{"compound": "bare (001) surface of C54-TiSi2", "system": "N atom (bonded to H, C and Si) of intact adsorbed SiH2(NHtBu)2, coverage 0.64 per nm²", "method": "r2SCAN ΔSCF on r2SCAN+rVV10 geometries", "remark": "not checked against measurements; the thin slab distorts; the surface is metastable, as it has a lower form; at best metastable, as a reacted form is lower", "core-level N 1s binding-energy shift (relative to N bonded to H, C and Si in gaseous SiH2(NHtBu)2, after adding the adsorbate-free surface's work function) [eV]": -1.18, "initial-state part of the N 1s shift (relative to N bonded to H, C and Si in gaseous SiH2(NHtBu)2, after adding the adsorbate-free surface's work function) [eV]": 0.88, "final-state (screening) part of the N 1s shift (relative to N bonded to H, C and Si in gaseous SiH2(NHtBu)2, after adding the adsorbate-free surface's work function) [eV]": -2.06}
{"compound": "Si3N4/Al0.25Ga0.75N (polar faces)", "system": "N atom (bonded to 3 Si at 1.73 to 1.88 Å; 3.5 Å from the defect's centre; 3.7 Å into the amorphous Si3N4 from the interface at the metal face (0001) of Al0.25Ga0.75N) at an N vacancy (charge -1; 5.3 Å into the amorphous Si3N4 from the interface at the N face (000-1) of Al0.25Ga0.75N) in a stack", "method": "HSE06 ΔSCF", "remark": "atoms' shifts narrowly missed their lab check; one small model of the interface; includes this model's interface dipole", "N 1s XPS chemical shift relative to the average binding energy inside defect-free Al0.25Ga0.75N [eV]": -0.45}
{"compound": "h-boron nitride", "space_group": "No. 194", "system": "defect pair of an Al-on-B substitution and a C-on-B substitution, at the measured lattice, charge -1, atom: N with 1 C at 1.31 Å, 1 B at 1.46 Å and 1 Al at 1.87 Å, 1.3 Å from the defect", "method": "r2SCAN ΔSCF", "remark": "such values missed their lab check", "N 1s core-level binding energy shift from the defect-free crystal [eV]": -0.74, "initial-state component of the nitrogen 1s XPS chemical shift, referenced to the defect-free host [eV]": -0.52, "screening contribution to the N 1s binding-energy shift with respect to the pristine crystal [eV]": -0.22}
{"compound": "OH-terminated α-cristobalite SiO2(101) bearing 4.9 single Si–OH groups per square nanometer", "system": "N atom (in C4H13HfN2O; bonded to 2 C and Hf; one of 2 alike) of the adsorbed product of the step O-Hf(C5H5)(NMe2)2* + H2O → O-Hf(NMe2)2(OH)* + CpH (earlier: HfCp(NMe2)3 binds at O-H and loses NMe2 as HNMe2), coverage 0.61 per nm²", "method": "HSE06 ΔSCF on r2SCAN+rVV10 geometries", "remark": "not checked against measurements; the product may have lower forms", "core-level N 1s binding-energy shift relative to N bonded to 2 C and Hf in gaseous HfCp(NMe2)3, a mean over 3 such atoms [eV]": 0.74}
{"compound": "zircon (ZrSiO4)", "system": "defect pair of a N-on-O substitution and a N-on-O substitution, charge 0, atom: N with 1 N at 1.52 Å, 1 Si at 1.70 Å and 1 Zr at 2.07 Å, part of the defect", "method": "PBEsol ΔSCF on r2SCAN geometries", "remark": "such values missed their lab check", "N 1s XPS chemical shift vs. N on the O site (q = -1) [eV]": 2.36}
{"compound": "Al2O3 on GaN(0001)", "system": "N atom (bonded to 1 N at 1.26 Å and 2 Ga at 2.02 to 2.08 Å; 1.6 Å from the defect's centre; 5.7 Å into the GaN from the interface at the N face (000-1) of GaN) at a Ga vacancy (charge +3; 4.2 Å into the GaN from the interface at the N face (000-1) of GaN) in a stack", "method": "PBEsol ΔSCF on HSE06 geometries", "remark": "atoms' shifts narrowly missed their lab check; one small model of the interface; the glass has partly ordered; atoms move off their sites; not converged with the cell's size", "ΔBE (N 1s, same atom, with defect minus without) [eV]": 2.29, "N 1s chemical shift due to initial-state effects, relative to the same atom in the defect-free system [eV]": 2.52}
{"compound": "wurtzite aluminum nitride", "space_group": "No. 186", "system": "defect pair of a B-on-Al substitution and a Hf-on-Al substitution, charge -1, atom: N with 1 B at 1.67 Å, 2 Al at 1.89 Å and 1 Hf at 2.07 Å, 1.7 Å from the defect", "method": "PBEsol ΔSCF on r2SCAN geometries", "remark": "such values missed their lab check; the ground state's spin is unsure", "N 1s core-level binding energy shift from the defect-free crystal [eV]": -0.41}
{"compound": "bare Si(100) slab with p(2×2) dimer buckling", "system": "N atom (bonded to 2 C and Zr, and to Si of the surface; one of 2 alike) of intact adsorbed ZrCp(NMe2)3, coverage 0.85 per nm²", "method": "r2SCAN ΔSCF on r2SCAN+rVV10 geometries", "remark": "not checked against measurements; partly dissociated, with a bond stretched by over 18%", "ΔBE N 1s vs. isolated ZrCp(NMe2)3 molecule (N bonded to 2 C and Zr, 3-atom average) [eV]": 1.55, "initial-state part of the N 1s shift (relative to N bonded to 2 C and Zr in gaseous ZrCp(NMe2)3, a mean over 3 such atoms) [eV]": 3.18, "final-state (screening) part of the N 1s shift (relative to N bonded to 2 C and Zr in gaseous ZrCp(NMe2)3, a mean over 3 such atoms) [eV]": -1.63}
{"compound": "SiO2 on the polar faces of GaN", "system": "N atom (bonded to 4 Ga at 1.88 to 1.98 Å; 2.8 Å from the defect's centre; 1.4 Å into the GaN from the interface at the Ga face (0001) of GaN) at an O vacancy with added F (charge +1; 1.0 Å into the amorphous SiO2 from the interface at the Ga face (0001) of GaN) in a stack", "method": "PBEsol ΔSCF on HSE06 geometries", "remark": "atoms' shifts narrowly missed their lab check; one small model of the interface", "ΔBE (N 1s, same atom, with defect minus without) [eV]": 1.08, "N 1s chemical shift due to initial-state effects, relative to the same atom in the defect-free system [eV]": 1.16, "screening part of the defect-induced N 1s core-level shift (same atom, with vs. without the defect) [eV]": -0.08}
{"compound": "hydroxylated α-Al2O3(0001), with 15.3 bridging OH per nm²", "system": "N atom (in a molecule with no bond to the surface; bonded to 2 C and Hf; one of 4 alike) of intact adsorbed Hf(NEt2)4, coverage 0.73 per nm²", "method": "PBEsol ΔSCF on r2SCAN+rVV10 geometries", "remark": "not checked against measurements", "nitrogen 1s core-electron binding-energy shift relative to N bonded to 2 C and Hf in gaseous Hf(NEt2)4 [eV]": -0.68}
{"compound": "a-InGaZnO4 (6.9 OH/nm²)", "system": "N atom (in C6H16N2Zr; bonded to 2 C and Zr; one of 2 alike) of the adsorbed product of the step O-H* + O-Zr(NEtMe)3* → (O)2Zr(NEtMe)2* + HNEtMe (earlier: Zr(NEtMe)4 binds at O-H and loses NEtMe as HNEtMe), coverage 0.86 per nm²", "method": "PBEsol ΔSCF on r2SCAN+rVV10 geometries", "remark": "not checked against measurements; one small patch, and a learned potential made the glass; the surface is metastable, as it has a lower form; the product may have lower forms", "shift in nitrogen 1s binding energy from that of nitrogen bonded to 2 C and Zr in gaseous tetrakis(ethylmethylamino)zirconium [eV]": -0.51}
{"compound": "β-Si3N4(0001) (6.0 OH/nm², 6.0 NH/nm²)", "system": "N atom (in C12H33N4Zr; bonded to H, 2 C and Zr; donating an H bond to O) of reacted Zr(NEtMe)4 (turned into C12H33N4Zr (with H from the slab, on O)), coverage 0.67 per nm²", "method": "HSE06 ΔSCF on r2SCAN+rVV10 geometries", "remark": "not checked against measurements; the surface is metastable, as it has a lower form; other products may be lower", "shift in nitrogen 1s binding energy from that of nitrogen bonded to 2 C and Zr in gaseous tetrakis(ethylmethylamino)zirconium [eV]": 2.88}
{"compound": "hydroxylated cubic bixbyite In2O3(111) (3.4 bridging OH/nm²)", "system": "N atom (in H3N2; bonded to H and N, and to 2 In of the surface) of the adsorbed product of the step OH* + N2H4 → NHNH2* + H2O, coverage 0.56 per nm²", "method": "r2SCAN ΔSCF on r2SCAN+rVV10 geometries", "remark": "not checked against measurements; the product may have lower forms", "chemical shift ΔE_b of the nitrogen 1s binding energy relative to nitrogen bonded to 2 hydrogen atoms and to nitrogen in N2H4 vapour [eV]": -2.66, "N 1s BE shift due to initial-state effects (ref. N bound to 2 H and N in N2H4 vapour) [eV]": 0.19, "N 1s final-state shift vs. N with 2 H and one N as nearest neighbors in N2H4 vapor [eV]": -2.85}
{"compound": "SiO2 on Si3N4", "system": "N atom (bonded to 2 Si at 1.69 to 1.75 Å and 1 Al at 1.76 Å; bonded to the added Al; 3.0 Å into the amorphous Si3N4 from the interface) at a Si dangling bond (backed by three N) with Al in place of the Si (charge 0; 1.8 Å into the amorphous Si3N4 from the interface) in a stack", "method": "HSE06 ΔSCF", "remark": "atoms' shifts narrowly missed their lab check; one small model of the interface", "N 1s chemical shift from the average binding energy in the bulk-like region of the amorphous Si3N4 in the absence of the defect [eV]": -0.45}
{"compound": "bare Ge(100), with buckled dimers (p(2×2))", "system": "N atom (in C2H6N; bonded to 2 C, and to Ge of the surface) of the adsorbed product of the step Hf(NMe2)3* → Hf(NMe2)2* + NMe2* (earlier: Hf(NMe2)4 dissociates at its bond to NMe2), coverage 0.78 per nm²", "method": "r2SCAN ΔSCF on r2SCAN+rVV10 geometries", "remark": "not checked against measurements; the product may have lower forms", "shift of the nitrogen 1s binding energy from that of nitrogen bonded to 2 C and one Hf in tetrakis(dimethylamino)hafnium vapour [eV]": -0.23, "initial-state contribution to the N 1s core-level shift relative to N bonded to 2 C and Hf in gas-phase Hf(NMe2)4 [eV]": 1.53, "final-state relaxation part of the N 1s chemical shift relative to N bonded to 2 C and one Hf in an isolated Hf(NMe2)4 molecule [eV]": -1.76}
{"compound": "hydroxylated m-HfO2(001) at a bridging OH coverage of 7.6 nm⁻²", "system": "N atom (in C11H24N3Zr; bonded to 2 C and Zr) of reacted ZrCp(NMe2)3 (turned into C11H24N3Zr (with H from the slab, on Hf and O)), coverage 0.95 per nm²", "method": "HSE06 ΔSCF on r2SCAN+rVV10 geometries", "remark": "not checked against measurements; other products may be lower", "ΔBE N 1s vs. isolated ZrCp(NMe2)3 molecule (N bonded to 2 C and Zr, 3-atom average) [eV]": -0.16}
{"compound": "wurtzite GaN", "space_group": "P63mc", "system": "As on N's site next to Ca on Ga's site, charge +3, atom: N with 1 As at 1.89 Å, 2 Ga at 1.94 to 1.96 Å and 1 Ca at 2.24 Å, 1.7 Å from the defect", "method": "PBEsol ΔSCF on r2SCAN geometries", "remark": "such values missed their lab check", "N 1s core-level binding energy shift from the defect-free crystal [eV]": 1.02}
{"compound": "O(2×1)/Mo(110) with threefold-hollow adsorption at θ_O = 0.5", "system": "N atom (in C8H21N2Si; bonded to 2 C and Si; one of 2 alike) of reacted SiH2(NEt2)2 (split into C8H21N2Si (on O) and H (on Mo)), coverage 0.55 per nm²", "method": "PBEsol ΔSCF on r2SCAN+rVV10 geometries", "remark": "not checked against measurements; other products may be lower", "core-level N 1s binding-energy shift (relative to N bonded to 2 C and Si in gaseous SiH2(NEt2)2, after adding the adsorbate-free surface's work function) [eV]": -0.32}
{"compound": "zinc blende ZnSe", "space_group": "No. 216", "system": "defect pair of a N-on-Se substitution and a Se vacancy defect, charge +1, atom: N with 4 Zn at 1.91 to 1.99 Å, part of the defect", "method": "HSE06 ΔSCF on r2SCAN geometries", "remark": "such values missed their lab check", "N 1s XPS chemical shift vs. N on the Se site (q = -1) [eV]": 0.75}
{"compound": "bare W(110)", "system": "N atom (in C8H24N4Ta; bonded to 2 C and Ta, and to W of the surface; one of 3 alike) of the adsorbed product of the step Ta(NMe2)5 → Ta(NMe2)4* + NMe2*, coverage 0.88 per nm²", "method": "r2SCAN ΔSCF on r2SCAN+rVV10 geometries", "remark": "not checked against measurements; the product may have lower forms", "core-level N 1s binding-energy shift (relative to N bonded to 2 C and Ta in gaseous Ta(NMe2)5, a mean over 5 such atoms, after adding the adsorbate-free surface's work function) [eV]": 1.23, "initial-state part of the N 1s shift (relative to N bonded to 2 C and Ta in gaseous Ta(NMe2)5, a mean over 5 such atoms, after adding the adsorbate-free surface's work function) [eV]": 3.25, "final-state (screening) part of the N 1s shift (relative to N bonded to 2 C and Ta in gaseous Ta(NMe2)5, a mean over 5 such atoms, after adding the adsorbate-free surface's work function) [eV]": -2.02}
{"compound": "fully strained Al0.25Ga0.75N epilayer on GaN(0001)", "system": "N atom (bonded to 4 Ga at 1.94 to 1.98 Å; 5.1 Å from the defect's centre; 1.6 Å into the GaN from the interface at the Ga face (0001) of GaN) at an N vacancy (charge +1; 3.5 Å into the Al0.25Ga0.75N from the interface at the Ga face (0001) of GaN) in a stack", "method": "PBEsol ΔSCF on HSE06 geometries", "remark": "atoms' shifts narrowly missed their lab check; one small model of the interface; the alloy is an ordered stand-in", "ΔBE (N 1s, same atom, with defect minus without) [eV]": 0.32, "N 1s chemical shift due to initial-state effects, relative to the same atom in the defect-free system [eV]": 0.36, "screening part of the defect-induced N 1s core-level shift (same atom, with vs. without the defect) [eV]": -0.04}
{"compound": "beta-Ga2O3 (010) (clean surface)", "system": "N atom (in C6H18HfN3; bonded to 2 C and Hf) of the adsorbed product of the step Hf(NMe2)4 → Hf(NMe2)3* + NMe2*, coverage 0.73 per nm²", "method": "r2SCAN ΔSCF on r2SCAN+rVV10 geometries", "remark": "not checked against measurements; the surface is metastable, as it has a lower form; the product may have lower forms", "shift of the nitrogen 1s binding energy from that of nitrogen bonded to 2 C and one Hf in tetrakis(dimethylamino)hafnium vapour [eV]": 0.93, "initial-state contribution to the N 1s core-level shift relative to N bonded to 2 C and Hf in gas-phase Hf(NMe2)4 [eV]": 1.78, "final-state relaxation part of the N 1s chemical shift relative to N bonded to 2 C and one Hf in an isolated Hf(NMe2)4 molecule [eV]": -0.85}
{"compound": "(2×2)-O_fcc/Ir(111) at θ_O = 0.25", "system": "N atom (in C4H12N2Si; bonded to 2 C and Si) of reacted SiH2(NMe2)2 (split into C4H12N2Si (on Ir and O), H (on O) and H (on Ir)), coverage 0.98 per nm²", "method": "r2SCAN ΔSCF on r2SCAN+rVV10 geometries", "remark": "not checked against measurements; other products may be lower", "core-level N 1s binding-energy shift (relative to N bonded to 2 C and Si in gaseous SiH2(NMe2)2, after adding the adsorbate-free surface's work function) [eV]": -0.06, "initial-state part of the N 1s shift (relative to N bonded to 2 C and Si in gaseous SiH2(NMe2)2, after adding the adsorbate-free surface's work function) [eV]": 1.78, "final-state (screening) part of the N 1s shift (relative to N bonded to 2 C and Si in gaseous SiH2(NMe2)2, after adding the adsorbate-free surface's work function) [eV]": -1.84}
{"compound": "rhombohedral perovskite LAO", "system": "defect pair of a N-on-O substitution and an O vacancy defect, charge +3, atom: N with 1 O at 1.64 Å, 2 Al at 1.87 to 2.21 Å and 4 La at 2.61 to 3.00 Å, part of the defect", "method": "HSE06 ΔSCF on r2SCAN geometries", "remark": "such values missed their lab check", "N 1s XPS chemical shift vs. N on the O site (q = -1) [eV]": 3.99}
{"compound": "Al2O3/Al0.25Ga0.75N(0001)", "system": "N atom (bonded to 3 Al at 1.81 to 1.82 Å; 0.0 Å from the defect's centre; 1.3 Å into the Al0.25Ga0.75N from the interface at the N face (000-1) of Al0.25Ga0.75N) at an N dangling bond (backed by three Al) (charge -1; 1.3 Å into the Al0.25Ga0.75N from the interface at the N face (000-1) of Al0.25Ga0.75N) in a stack", "method": "PBEsol ΔSCF on HSE06 geometries", "remark": "atoms' shifts narrowly missed their lab check; one small model of the interface; the glass has partly ordered", "N 1s XPS chemical shift relative to the average binding energy inside defect-free Al0.25Ga0.75N [eV]": -2.02, "N 1s initial-state shift with respect to the average binding energy in the interior of the Al0.25Ga0.75N without the defect [eV]": -2.35, "core-hole relaxation part of the N 1s chemical shift with respect to the mean line inside the defect-free Al0.25Ga0.75N [eV]": 0.33}
{"compound": "Si(001)–Si3N4 interface", "system": "N atom (bonded to 2 Si at 1.63 to 1.65 Å with an angle of 133°; 2.9 Å from the defect's centre; 0.3 Å into the amorphous Si3N4 from the interface) at interstitial H (charge +1; 2.2 Å into the Si from the interface) in a stack", "method": "HSE06 ΔSCF", "remark": "atoms' shifts narrowly missed their lab check; one small model of the interface", "N 1s chemical shift from the average binding energy in the bulk-like region of the amorphous Si3N4 in the absence of the defect [eV]": -1.47}
{"compound": "Si3N4/GaN (polar faces)", "system": "N atom (bonded to 2 Si at 1.63 to 1.65 Å with an angle of 117°; 2.7 Å from the defect's centre; 3.5 Å into the amorphous Si3N4 from the interface at the Ga face (0001) of GaN) at an N vacancy (charge -1; 5.1 Å into the amorphous Si3N4 from the interface at the Ga face (0001) of GaN) in a stack", "method": "r2SCAN ΔSCF on HSE06 geometries", "remark": "atoms' shifts narrowly missed their lab check; one small model of the interface; includes a wider rearrangement of the stack; atoms move off their sites; a lower structure may be missing", "ΔBE (N 1s, same atom, with defect minus without) [eV]": -2.18}
{"compound": "bare Pt(111)", "system": "N atom (bonded to 2 C and Hf; one of 2 alike) of intact adsorbed Hf(NMe2)4, coverage 0.94 per nm²", "method": "r2SCAN ΔSCF on r2SCAN+rVV10 geometries", "remark": "not checked against measurements", "work-function-corrected N 1s BE shift (adsorbate-free surface Φ added) relative to N bonded to 2 C and Hf in gas-phase TDMAHf [eV]": 0.19, "initial-state term of the nitrogen 1s core-level shift (CLS) after adding the adsorbate-free surface's work function, taking nitrogen bonded to 2 C and Hf in an isolated Hf[N(CH₃)₂]₄ molecule as zero [eV]": 1.92, "final-state (screening) part of the N 1s shift (relative to N bonded to 2 C and Hf in gaseous Hf(NMe2)4, after adding the adsorbate-free surface's work function) [eV]": -1.73}
{"compound": "hydroxylated m-ZrO2(-111) at a bridging OH coverage of 4.5 nm⁻²", "system": "N atom (in C7H10NZr; bonded to 2 C and Zr, and to Zr of the surface) of the adsorbed product of the step O-Zr(C5H5)(NMe2)2* → O-Zr(C5H5)(NMeCH2)* + HNMe2 (earlier: ZrCp(NMe2)3 binds at O-H and loses NMe2 as HNMe2), coverage 0.75 per nm²", "method": "PBEsol ΔSCF on r2SCAN+rVV10 geometries", "remark": "not checked against measurements; the product may have lower forms", "ΔBE N 1s vs. isolated ZrCp(NMe2)3 molecule (N bonded to 2 C and Zr, 3-atom average) [eV]": -0.53}